r²SCAN+rVV10 run on rhombohedral TlBiGe3Te5 (R3m) finished: volume = 29.7 Å3/atom